First-principles data

rev-vdW-DF2 run on CO2 adsorbed on Si-terminated NiSi2(111) precovered with 7.8 CO per nm², 1.15 nm² cell (remark: the surface itself rearranges; the layer rearranges into a lower form than its reference; the layer has a lower arrangement that the search missed; the layer is metastable) finished: d_min(C–Si), adsorbate C to surface Si = 1.96 Å, d_min(O–Si), adsorbate O to surface Si = 1.72 Å, largest O-C bond length inside the adsorbate = 1.39 Å